Compound & Space group & System & Method & Result \\
\hline
Ga1 Ge1 V4 (1 1 0) surface & P4/mmm, no. 123 & film thickness 8.9 Å & PBEsol & average DOS within approximately ±0.2 eV of the Fermi level 1.102 states/eV per atom; degree of spin polarisation around E$_{F}$ -19.52 %; largest single-site spin moment (m$_{max}$) 0.817 μ_B \\
Ge1 In1 Te3 (1 0 0) surface & P2$_{1}$/m, no. 11 & film thickness 11.1 Å & SOGGA & average DOS within approximately ±0.2 eV of the Fermi level 0.398 states/eV per atom \\
Ir1 Mn1 Pt2 & P4/mmm, no. 123 & Ag-for-Ir substitution (Ag$_{Ir}$), 1/8 substitution & PBEsol+DMFT & largest local d moment surviving at long times in the paramagnet 3.681 μ_B; largest unscreened (instantaneous) d-shell local moment 3.834 μ_B \\
Al1 S3 Y4 & Cmmm, no. 65 & neutral interstitial Y (Y$_{i}$), 32-atom host supercell & SOGGA & average DOS within approximately ±0.4 eV of the Fermi level 0.441 states/eV per atom \\